{"formula": "Ni2O6Rb2Te", "sg": "#12", "case": "at 600 K", "xc": "r2SCAN+U", "heat-carrier mean free path (median) [nm]": 4.0, "median group velocity of heat-carrying phonons [km s⁻¹]": 2.6, "median heat-carrier lifetime [ps]": 1.3}
{"formula": "O2SnSr", "sg": "#59", "xc": "r2SCAN+rVV10", "remark": "without LO-TO splitting", "maximum zone-center phonon frequency (no LO-TO splitting) [cm-1]": 691}